Calculated properties

With HSE, we obtain for an H interstitial near the SiO2/GaN(1-100) interface (0.1 Å into the amorphous SiO2 from interface 1, bonded to 1 N at charge +1, bonded to 1 N at charge -1) (remark: one site in one model; the H stays a proton, with its electrons on the stack's own atoms; its depth differs with its charge; this method missed its lab check) a transition level above valence band of GaN (+1/0) of 2.90 eV, a transition level below conduction band of GaN (+1/0) of 0.31 eV, a transition level above valence band of amorphous SiO2 (+1/0) of 3.80 eV and a transition level below conduction band of amorphous SiO2 (+1/0) of 3.67 eV.